IrSbSe (Pca21) by HSE06+SOC -> undoped carriers of each sign (900 K) 1e+16 per cm³
CaGa2Te4 (I422) by r²SCAN+rVV10 and r²SCAN -> largest shear thickness coupling k2 0.0 %, largest clamped film e31f 0.03 C/m², largest harvesting figure 0.01 GPa
PrPt3B (P4mm), electrons by DFT-HSE06 -> Seebeck coefficient at 600 K (doping 1e+18 per cm³) 1 μV/K, Seebeck coefficient at 600 K (doping 1e+19 per cm³) 1 μV/K, Seebeck coefficient at 600 K (doping 1e+20 per cm³) 0 μV/K, Seebeck coefficient at 600 K (doping 1e+21 per cm³) -3 μV/K
Ta2CrB2 (P4/mbm) by PBEsol+SOC -> superconducting temperature at other mu star (0.10) 0.00 K, superconducting temperature at other mu star (0.16) 0.00 K